As1 Ga3 In3 N1 P4 [P1], -1.5% equibiaxial strain in (010) by r²SCAN0 => calculated minimum vertical band gap 1.940 eV
ordered In₀.₂₅Al₀.₇₅P [Amm2] by DFT (LDA) => calculated minimum vertical band gap 1.374 eV
Li₅BiO₅ (lithium bismuth oxide) [C2/m] by TASK => calculated minimum vertical band gap 2.897 eV
RbYIn₂Br₆ (rubidium yttrium indium bromide) [R3], -0.8% equibiaxial strain in (101̄0) by revPBE0 => calculated minimum vertical band gap 4.997 eV